{"formula": "YNi2Ga", "sg": "P63/mmc", "case": "-4.5% biaxial strain in the (0001) plane", "xc": "WC", "density of states N(E) averaged over approximately E_F ± 0.2 eV [states/eV per atom]": 0.618}
{"formula": "NbWMoSe6", "sg": "P3m1", "xc": "PBEsol+SOC", "density of states N(E) averaged over approximately E_F ± 0.2 eV [states/eV per atom]": 0.323}
{"formula": "Ti5C3P2", "sg": "R-3m", "xc": "SOGGA", "density of states N(E) averaged over approximately E_F ± 0.2 eV [states/eV per atom]": 0.526}
{"formula": "LaCo2Ge2", "sg": "I4/mmm", "xc": "HSE06", "density of states N(E) averaged over approximately E_F ± 0.2 eV [states/eV per atom]": 0.264}
{"formula": "Mn4Pt5Ni", "sg": "P4/mmm", "case": "at 1.5 GPa", "xc": "PBEsol", "remark": "doubtful", "density of states N(E) averaged over approximately E_F ± 0.2 eV [states/eV per atom]": 0.910, "spin polarization ratio near the Fermi energy [%]": 23.17, "maximum local spin moment [Bohr magnetons]": 3.649}
{"formula": "Pd2Ge", "sg": "P4/nmm", "case": "+1.2% biaxial strain in the (001) plane", "xc": "r2SCAN", "density of states N(E) averaged over approximately E_F ± 0.2 eV [states/eV per atom]": 0.185, "strain energy per atom [meV atom⁻¹]": 3.088, "half-trace of the in-plane stress tensor (compression negative) [GPa]": 2.652}
{"formula": "CrIn", "sg": "Fd-3m", "xc": "mBEEF", "density of states N(E) averaged over approximately E_F ± 0.2 eV [states/eV per atom]": 0.455, "⟨v_F⟩ [10⁵ m/s]": 6.898, "maximum local spin moment [Bohr magnetons]": 3.974}
{"formula": "ZrFe5B2", "sg": "Immm", "case": "spins ferromagnetic", "xc": "PBEsol", "density of states N(E) averaged over approximately E_F ± 0.2 eV [states/eV per atom]": 0.691, "spin polarization ratio near the Fermi energy [%]": -25.55, "maximum local spin moment [Bohr magnetons]": 1.853}
{"formula": "MgAg2Zn6", "sg": "C2/m", "xc": "PBEsol", "density of states N(E) averaged over approximately E_F ± 0.2 eV [states/eV per atom]": 0.247}
{"formula": "HfFe2", "sg": "Fd-3m", "xc": "PBEsol+SOC", "density of states N(E) averaged over approximately E_F ± 0.2 eV [states/eV per atom]": 0.852, "maximum local spin moment [Bohr magnetons]": 1.702, "maximum absolute local orbital moment [Bohr magnetons]": 0.051}
{"formula": "Mn3Fe2Co2", "sg": "R3m", "xc": "BEEF-vdW", "density of states N(E) averaged over approximately E_F ± 0.2 eV [states/eV per atom]": 1.542}
{"formula": "HfSnS3Se", "sg": "Cm", "case": "-0.8% uniaxial strain along [010]", "xc": "rev-vdW-DF2", "density of states N(E) averaged over approximately E_F ± 0.2 eV [states/eV per atom]": 0.164, "strain energy per atom [meV atom⁻¹]": 0.348, "axial stress under uniaxial loading (tensile positive) [GPa]": -0.718}
{"formula": "Sc4RuCo", "sg": "I422", "case": "at 2 GPa", "xc": "PBEsol", "density of states N(E) averaged over approximately E_F ± 0.2 eV [states/eV per atom]": 1.036}
{"formula": "PuGa", "sg": "Pm-3m", "xc": "LDA", "density of states N(E) averaged over approximately E_F ± 0.2 eV [states/eV per atom]": 2.771, "⟨v_F⟩ [10⁵ m/s]": 1.535, "spin polarization ratio near the Fermi energy [%]": 66.64, "maximum local spin moment [Bohr magnetons]": 4.870}
{"formula": "MnRu5Ga4", "sg": "P4/mmm", "xc": "PBEsol", "density of states N(E) averaged over approximately E_F ± 0.2 eV [states/eV per atom]": 0.732, "spin polarization ratio near the Fermi energy [%]": 16.15, "G_VRH [GPa]": 110.1, "VRH-averaged elastic modulus E [GPa]": 285.6, "stiffness matrix element C11 [GPa]": 341.9, "stiffness matrix element C12 [GPa]": 180.8}
{"formula": "AgBi", "sg": "Cmcm", "xc": "rSCAN", "density of states N(E) averaged over approximately E_F ± 0.2 eV [states/eV per atom]": 0.437, "⟨v_F⟩ [10⁵ m/s]": 9.765}